Simulation summary

* PrSi2 (I41/amd, #141): r²SCAN reflectance (450 nm) 55 %, reflectance (550 nm) 58 %, reflectance (633 nm) 61 %, reflectance (650 nm) 61 %
* LaMg9Ni3 (C2/m): r²SCAN reflectance (450 nm) 62 %, reflectance (550 nm) 66 %, reflectance (633 nm) 62 %, reflectance (650 nm) 62 %
* Ba2MgPd2Al (Ibam, #72): r²SCAN+rVV10 reflectance (450 nm) 56 %, reflectance (550 nm) 57 %, reflectance (633 nm) 65 %, reflectance (650 nm) 66 %
* Zr6NbAu (I4/mmm): r²SCAN reflectance (450 nm) 56 %, reflectance (550 nm) 63 %, reflectance (633 nm) 64 %, reflectance (650 nm) 64 %
* Ti2AlO (P63/mmc): r²SCAN reflectance (450 nm) 55 %, reflectance (550 nm) 54 %, reflectance (633 nm) 54 %, reflectance (650 nm) 55 %
* W3MnB4 (Pmm2, #25): r²SCAN reflectance (450 nm) 53 %, reflectance (550 nm) 55 %, reflectance (633 nm) 57 %, reflectance (650 nm) 57 %
* SrRh6B4 (P6/mmm, #191): r²SCAN reflectance (450 nm) 41 %, reflectance (550 nm) 50 %, reflectance (633 nm) 54 %, reflectance (650 nm) 55 %
* Bi5Rh2O12 (C2/m, #12): r²SCAN reflectance (450 nm) 22 %, reflectance (550 nm) 19 %, reflectance (633 nm) 15 %, reflectance (650 nm) 15 %
* BaVN3 (P21/m, #11): r²SCAN reflectance (450 nm) 36 %, reflectance (550 nm) 31 %, reflectance (633 nm) 38 %, reflectance (650 nm) 40 %
* Pd8Al2Ge (Immm, #71): r²SCAN reflectance (450 nm) 56 %, reflectance (550 nm) 61 %, reflectance (633 nm) 63 %, reflectance (650 nm) 63 %
* Ba3Bi2CdO9 (P-3m1, #164): r²SCAN reflectance (450 nm) 16 %, reflectance (550 nm) 15 %, reflectance (633 nm) 15 %, reflectance (650 nm) 16 %
* LaCu3 (Pmmn, #59): r²SCAN reflectance (450 nm) 49 %, reflectance (550 nm) 54 %, reflectance (633 nm) 66 %, reflectance (650 nm) 68 %